At the r2SCAN level, monoclinic AsIn8P2Sb5 (space group Cm) shows an energy of mixing from In8P3Sb5 and In8As3Sb5 in the Cm structure of 0.167 meV/atom.